Calculated properties

Task: estimate the PET-OMat-S (machine-learned potential) result for V_Si⁰ in tetragonal Co2 Mn1 Si1 (P4/mmm, no. 123) (32-atom host supercell, chemical potentials taken from the elemental phases).
Answer: formation energy 3.03 eV

Task: estimate the SevenNet-0 (machine-learned potential) result for V_Al⁰ in cubic Al1 Ca1 F6 (Fm-3m, no. 225) (32-atom host supercell, chemical potentials taken from the elemental phases) (remark: doubtful: the cell isn't fully relaxed).
Answer: formation energy 18.17 eV

Task: estimate the PET-OMat-S (machine-learned potential) result for a neutral He interstitial in BaMn2Sn2 (I4/mmm) (25-atom cell, from the pure elements).
Answer: formation energy 7.41 eV

Q: What does r²SCAN give for a neutral Sr vacancy in Sr3GeO5 (P-43m) (36-atom cell, from the pure elements)?
A: The formation energy is 7.81 eV.

Task: estimate the LAK result for a neutral Mg vacancy in Li2MgSi (F-43m) (64-atom cell, from the pure elements) (remark: doubtful: it includes the strain energy of another functional's geometry).
Answer: formation energy -0.49 eV

Task: estimate the MACE-MPA-0+D3(BJ) (machine-learned potential) result for Ga_i⁰ in monoclinic Ga2 In2 S1 Te5 (Cm, no. 8) (30-atom host supercell, chemical potentials taken from the elemental phases).
Answer: formation energy 0.41 eV

Task: estimate the PBEsol result for V_Al⁰ (site 1 of 3) in monoclinic Al3 Ga3 In2 P8 (Pm, no. 6) (32-atom host supercell, chemical potentials taken from the elemental phases).
Answer: formation energy 4.47 eV

Q: What does r2SCAN+rVV10 give for a neutral Mg interstitial in RbMgCl3 (Pm-3m) (40-atom cell, from the pure elements)?
A: The formation energy is 4.41 eV.

Q: What does PET-OMAD-S (machine-learned potential) give for Al_i⁰ in monoclinic Al10 Cu2 Pt3 (C2/m, no. 12) (45-atom host supercell, chemical potentials taken from the elemental phases)?
A: The formation energy is 0.04 eV.

Task: estimate the r2SCAN+rVV10 result for Se_i⁰ in monoclinic Hf2 S4 Se2 Sn1 (Cm, no. 8) (27-atom host supercell, chemical potentials taken from the elemental phases) (remark: doubtful: it includes the strain energy of another functional's geometry).
Answer: formation energy 1.63 eV

Task: estimate the rev-vdW-DF2 result for V_Zn⁰ (site 3 of 3) in orthorhombic Ga1 Sr4 Zn3 (Pmm2, no. 25) (32-atom host supercell, chemical potentials taken from the elemental phases) (remark: doubtful: it includes the strain energy of another functional's geometry).
Answer: formation energy 0.80 eV

Task: estimate the PET-OMAD-S (machine-learned potential) result for V_Se⁰ (site 3 of 7) in monoclinic S1 Se7 Ta1 W3 (Cm, no. 8) (24-atom host supercell, chemical potentials taken from the elemental phases) (remark: doubtful: it includes the strain energy of another functional's geometry).
Answer: formation energy 3.01 eV

Task: estimate the MACE-MPA-0 (machine-learned potential) result for V_Pt⁰ (site 2 of 3) in tetragonal Pd3 Pt5 (P4/mmm, no. 123) (Pt-rich limit, 32-atom supercell).
Answer: formation energy 0.94 eV

Task: estimate the PBEsol result for V_P⁰ (8-fold site) in orthorhombic Ba2 Mg1 P2 (Cmc21, no. 36) (30-atom host supercell, chemical potentials taken from the elemental phases).
Answer: formation energy 3.29 eV

Q: What does HSE06 give for V_Zn⁰ in orthorhombic Ge1 Rb2 Zn1 (Cmcm, no. 63) (32-atom host supercell, chemical potentials taken from the elemental phases) (remark: doubtful: it includes the strain energy of another functional's geometry)?
A: The formation energy is 1.87 eV.

Task: estimate the PBEsol result for V_Zn⁰ in orthorhombic O4 Rh1 Sc1 Zn1 (Imma, no. 74) (28-atom host supercell, chemical potentials taken from the elemental phases) (remark: doubtful).
Answer: formation energy 3.51 eV

Task: estimate the HSE06 result for a neutral Ga vacancy in LaGa3 (P63/mmc) (24-atom cell, Ga-rich) (remark: doubtful: it includes the strain energy of another functional's geometry).
Answer: formation energy 1.46 eV

Task: estimate the PET-OMat-S (machine-learned potential) result for Vac_S⁰ (site 4 of 4) in hexagonal S8 Ta1 V2 W1 (P-6m2, no. 187) (36-atom host supercell, chemical potentials taken from the elemental phases) (remark: doubtful: it includes the strain energy of another functional's geometry).
Answer: formation energy 3.34 eV

Q: What does r²SCAN give for V_O⁰ (4-fold site) in monoclinic O5 Sc2 Sr2 (C2/m, no. 12) (36-atom host supercell, chemical potentials taken from the elemental phases)?
A: The formation energy is 6.62 eV.

Q: What does r2SCAN+SOC give for V_Ta⁰ in trigonal C4 Si2 Ta1 Ti5 (P-3m1, no. 164) (48-atom host supercell, chemical potentials taken from the elemental phases)?
A: The formation energy is 5.70 eV.

Task: estimate the LDA result for Zr_Ni⁰ in tetragonal Ge2 Ni1 Zr1 (P4/nmm, no. 129) (32-atom host supercell, chemical potentials taken from the elemental phases) (remark: doubtful: it includes the strain energy of another functional's geometry).
Answer: formation energy 0.51 eV

Q: What does r2SCAN+SOC give for V_Cu⁰ in hexagonal Cu2 Mg1 Sr1 (P63/mmc, no. 194) (32-atom host supercell, chemical potentials taken from the elemental phases) (remark: doubtful: it includes the strain energy of another functional's geometry)?
A: The formation energy is 0.47 eV.

Task: estimate the PBEsol result for Al_Ni⁰ in cubic Al1 Mg1 Ni1 Ru1 (F-43m, no. 216) (32-atom host supercell, chemical potentials taken from the elemental phases).
Answer: formation energy 0.21 eV

Q: What does r²SCAN give for V_In⁰ (site 2 of 2) in orthorhombic ordered In0.5Al0.5N (Pmn21, no. 31) (32-atom host supercell, chemical potentials taken from the elemental phases)?
A: The formation energy is 6.23 eV.

Task: estimate the PBEsol result for V_Te⁰ (site 3 of 4) in monoclinic Ba2 Ge1 Te5 (Cm, no. 8) (32-atom host supercell, chemical potentials taken from the elemental phases).
Answer: formation energy 0.30 eV

Q: What does r²SCAN give for As_Sb⁰ in monoclinic As1 Cr1 Sb4 Zr10 (C2, no. 5) (32-atom host supercell, chemical potentials taken from the elemental phases)?
A: The formation energy is -0.46 eV.

Q: What does rSCAN give for V_Y⁰ (next to 1 C, 1 N and 4 O) in tetragonal C1 N1 O2 Y4 (I4/mmm, no. 139) (32-atom host supercell, chemical potentials taken from the elemental phases) (remark: doubtful: it includes the strain energy of another functional's geometry)?
A: The formation energy is 2.31 eV.

Task: estimate the r2SCAN+rVV10 result for a neutral C interstitial in BaCo2B2 (I4/mmm) (25-atom cell, from the pure elements).
Answer: formation energy 0.91 eV

Q: What does r²SCAN give for Hf_Ta⁰ in tetragonal Hf2 N1 Ta1 Ti1 (P4/mmm, no. 123) (30-atom host supercell, chemical potentials taken from the elemental phases)?
A: The formation energy is 0.06 eV.

Task: estimate the HSE06 result for Ir_Ni⁰ in tetragonal Ir1 Ni1 Y2 (P4/mmm, no. 123) (32-atom host supercell, chemical potentials taken from the elemental phases) (remark: doubtful: it includes the strain energy of another functional's geometry).
Answer: formation energy -1.04 eV

Q: What does HSE06 give for V_W⁰ in tetragonal ordered W0.5Mo2.5Al (P-4m2, no. 115) (32-atom host supercell, chemical potentials taken from the elemental phases) (remark: doubtful: it includes the strain energy of another functional's geometry)?
A: The formation energy is 3.76 eV.

Q: What does WC give for Ca_i⁰ in cubic Au4 Ca3 La1 (Im-3m, no. 229) (32-atom host supercell, chemical potentials taken from the elemental phases) (remark: doubtful: it includes the strain energy of another functional's geometry)?
A: The formation energy is 2.25 eV.